Compound; Case; Method; Remark; Core-electron binding energy shift ΔCEBE of O 1s from the O mean in the defect-free film [eV]
amorphous InGaZnO4 of low density (4.75 g/cm³); "O atom (neighbours Zn at 1.80 Å (which has 3 O), Zn at 1.84 Å (3 O), In at 2.13 Å (6 O); 3.55 Å from the defect) at an O vacancy holding one H (charge +1; as H on metal; the missing O was bonded to 2 In and 1 Zn; nearest metals In at 1.7 Å, In at 2.4 Å, Ga at 3.1 Å, Zn at 3.3 Å and In at 3.6 Å)"; r2SCAN ΔSCF; "not checked against measurements; a learned potential made the glass; without the cell's charged background, about 0.2 eV higher per unit of positive charge"; 0.11